DFT results

Compound, Case, Theory, Remark, Result
aqueous cleavage of the As-O bond of As(OH)2-OAs(OH)2 (a cluster model of the native oxide of a III-V compound of As) by OH⁻, "3 further explicit waters, etchant at 1 mol/L, a second alternative to the lowest path found, dissociative path", PBE0-D3(BJ)/SMD//B3LYP-D4, "this method missed its lab check; rough, as a constrained structure stands in for a saddle", Gibbs energy barrier at 25 °C (largest rise from the reactants or any minimum reached first) 61.4 kJ/mol
Ge–H bond oxidation in GeH(GeH3)(OH)-H (Ge cluster model) by aqueous HO2⁻, "3 extra explicit H2O, [etchant] = 1 M, one-step oxidation, not the lowest path found", r2SCAN-D4/SMD//B3LYP-D4, this method missed its lab check; ωB97M-V's barriers for Ge and SiGe are far above those from measured etch rates, Gibbs energy barrier at 25 °C (largest rise from the reactants or any minimum reached first) 69.3 kJ/mol
aqueous cleavage of the Si-Si bond of Si(AsH2)(SiH3)(OH)-SiH3 (a cluster model of silicon with arsenic) by water, "direct mechanism in pure water, no adduct, 3 extra explicit H2O", PBE0-D3(BJ)/SMD//B3LYP-D4, this method missed its lab check, "Gibbs energy barrier at 25 °C (largest rise from the reactants or any minimum reached first) 107.6 kJ/mol; log10 of the Eyring rate per bond in s⁻¹ (25 °C, in pure water) -6.1"
aqueous cleavage of the Si-O bond of SiF2-O in the ring SiF2O(SiH2O)2 (a cluster model of strained SiO2) by HF with H3O⁺, "explicit solvation by 3 extra waters, 1 molar etchant in preassociated form, associative channel", PBE0-D3(BJ)/SMD//B3LYP-D4, this method missed its lab check, "Gibbs energy barrier at 25 °C (largest rise from the reactants or any minimum reached first) 67.3 kJ/mol; log10 of the Eyring rate per bond in s⁻¹ (25 °C, 1 mol/L of preassociated etchant) 1.0"
aqueous cleavage of the Si-H bond of Si(NH2)3-H (a cluster model of hydrogen-rich nitride or polysilazane) by OH⁻, "extra explicit waters: 3, etchant: 1 M, mechanism: associative", LC-ωPBE-D3(BJ)/SMD//B3LYP-D4, this method missed its lab check, "Gibbs energy barrier at 25 °C (largest rise from the reactants or any minimum reached first) 67.7 kJ/mol; log10 of the Eyring rate per bond in s⁻¹ (25 °C, 1 mol/L of etchant) 0.9"
the aqueous cleavage of the Ge-Si bond of GeH2(SiH3)-SiH3 (a cluster model of SiGe) by water, "3 further explicit waters, in pure water, an alternative to the lowest path found, direct path with no adduct", ωB97M-V/C-PCM//B3LYP-D4, this method missed its lab check; ωB97M-V's barriers for Ge and SiGe are far above those from measured etch rates, Gibbs energy barrier at 25 °C (largest rise from the reactants or any minimum reached first) 209.7 kJ/mol
aqueous cleavage of the Si-O bond of Si(CH3)3-OSi(OH)3 (a cluster model of a silylated oxide or low-k film) by water (helped by NH3), "reactants plus 3 explicit H2O, etchant conc. 1 M, direct non-adduct route", LC-ωPBE-D3(BJ)/SMD//B3LYP-D4, this method missed its lab check, "Gibbs energy barrier at 25 °C (largest rise from the reactants or any minimum reached first) 90.5 kJ/mol; log10 of the Eyring rate per bond in s⁻¹ (25 °C, 1 mol/L of etchant) -3.1"
the aqueous cleavage of the Si-O bond of Si(OH)2-O in the ring Si(OH)2O(Si(OH)2O)3 (a cluster model of SiO2) by HF2⁻, "3 further explicit waters, etchant at 1 mol/L, associative path", ωB97M-V/SMD//B3LYP-D4, this method missed its lab check, "Gibbs energy barrier at 25 °C (largest rise from the reactants or any minimum reached first) 46.1 kJ/mol; log10 of the Eyring rate per bond in s⁻¹ (25 °C, 1 mol/L of etchant) 4.7; log10 of the second-order Eyring rate constant per bond in L mol⁻¹ s⁻¹ (25 °C, dilute limit) 8.9"
cleavage of the Si–Si bond in the Si cluster model SiH(SiH3)2-SiH3 by HCl in water, "3 extra explicit H2O, [preassociated etchant] = 1 M, direct route, no adduct", ωB97M-V/C-PCM//B3LYP-D4, this method missed its lab check, "Gibbs energy barrier at 25 °C (largest rise from the reactants or any minimum reached first) 147.6 kJ/mol; log10 of the Eyring rate per bond in s⁻¹ (25 °C, 1 mol/L of preassociated etchant) -13.1"
the aqueous cleavage of the Si-H bond of SiH(SiH3)2-H (a cluster model of silicon) by water (helped by NH3), "3 further explicit waters, etchant at 1 mol/L, associative path", DLPNO-CCSD(T)/CBS//B3LYP-D4 plus ωB97M-V/SMD solvation, this method missed its lab check, "Gibbs energy barrier at 25 °C (largest rise from the reactants or any minimum reached first) 106.5 kJ/mol; log10 of the Eyring rate per bond in s⁻¹ (25 °C, 1 mol/L of etchant) -5.9"
the aqueous cleavage of the Si-Si bond of Si(GeH3)(SiH3)(OH)-SiH3 (a cluster model of SiGe) by HF2⁻, "3 further explicit waters, etchant at 1 mol/L, associative path", r2SCAN-D4/SMD//B3LYP-D4, "this method missed its lab check; rough, as its top isn't a saddle", "Gibbs energy barrier at 25 °C (largest rise from the reactants or any minimum reached first) 70.4 kJ/mol; log10 of the Eyring rate per bond in s⁻¹ (25 °C, 1 mol/L of etchant) 0.5"
aqueous cleavage of the Si-H bond of Si(SiH3)(PH2)(OH)-H (a cluster model of silicon with phosphorus) by HF2⁻, "extra explicit waters: 3, etchant: 1 M, mechanism: associative", DLPNO-CCSD(T)/CBS//B3LYP-D4 plus ωB97M-V/SMD solvation, this method missed its lab check, "Gibbs energy barrier at 25 °C (largest rise from the reactants or any minimum reached first) 64.3 kJ/mol; log10 of the Eyring rate per bond in s⁻¹ (25 °C, 1 mol/L of etchant) 1.5"